At the r²SCAN+rVV10 level, Li2Pd(OH)6·2H2O (P21/c) shows an E_f of -1.19 eV per atom. At the r²SCAN level, Ba₂Au₄Ga₃Si (P4̄m2) shows an average QTAIM atomic volume of Ba of 25.2 Å^3, an average QTAIM atomic volume of Au of 26.4 Å^3, an average QTAIM atomic volume of Ga of 17.1 Å^3 and an average QTAIM atomic volume of Si of 18.2 Å^3. According to r²SCAN+rVV10, BiCrTe₂ (R3̄m) has a largest sphere-integrated spin magnetisation of 3.04 μ_B. According to r²SCAN, MnPdAs₆ (C2/m) has a Mn-3d N(E_F) per eV per Mn atom of 0.99, a Pd-4d N(E_F) per eV per Pd atom of 0.28, an As-4s N(E_F) per eV per As atom of 0.053 and an As-4p N(E_F) per eV per As atom of 0.25. According to r²SCAN, ScPtIn4 (Cmcm) has an average QTAIM atomic volume of Sc of 14.0 Å^3, an average QTAIM atomic volume of Pt of 25.6 Å^3 and an average QTAIM atomic volume of In of 23.6 Å^3. At the r²SCAN level, Sc₃Ni₂Ga₉ (Immm) shows an elastic modulus c44 of 73.6 GPa, an elastic modulus c55 of 81.6 GPa and an elastic modulus c66 of 37.2 GPa. According to r²SCAN, MnRhIr₂ (I4/mmm) has an occupation n_3d per Mn atom of 5.6, a centroid of the occupied Mn 3d PDOS (E_F = 0) of -2.97 eV, an occupation n_4d per Rh atom of 8.2, a centroid of the occupied Rh 4d PDOS (E_F = 0) of -3.31 eV, an occupation n_5d per Ir atom of 7.9 and a centroid of the occupied Ir 5d PDOS (E_F = 0) of -3.47 eV. At the r²SCAN+rVV10 level, Cs₂PtSe₂ (Immm) shows an occupation n_5p per Cs atom of 6.0, a VBM-referenced center of mass of the occupied Cs 5p partial DOS of -9.23 eV, an occupation n_5d per Pt atom of 8.8, a VBM-referenced center of mass of the occupied Pt 5d partial DOS of -2.64 eV, an occupation n_4p per Se atom of 4.8 and a VBM-referenced center of mass of the occupied Se 4p partial DOS of -2.75 eV. According to r²SCAN+rVV10, NaSrScCl₆ (P3̄1c) has an E_f of -2.54 eV per atom. At the HSE06 level, FeTiO₃ (Cmcm) shows a maximum absolute local magnetic moment on Fe (atomic-sphere integration) of 3.29 μ_B. In the lab, FeTiO3 (ilmenite, R-3) shows an ordered moment of 4 μB (for Fe). According to r²SCAN, PdAg₄Au₅ (P4/mmm) has an ε_2 at 0.5 eV excluding the intraband (Drude) term of 41, an ε_2 at 0.75 eV excluding the intraband (Drude) term of 26, an ε_2 at 1 eV excluding the intraband (Drude) term of 13, an ε_2 at 1.25 eV excluding the intraband (Drude) term of 11, an ε_2 at 1.5 eV excluding the intraband (Drude) term of 8.4 and an ε_2 at 2 eV excluding the intraband (Drude) term of 6.9. At the r²SCAN+U+rVV10 level, NaW₂O₂Br₆ (Imm2) shows a normalized volume derivative of the magnetic moment, (V/M)(dM/dV) of 0.13 and an incompressibility K of 21.6 GPa.